Compound & Space group & System & Theory & Atomic volume [Å3/atom] \\
\hline
CsReCl6 & R-3m & at 3 GPa & PBEsol & 25.7 \\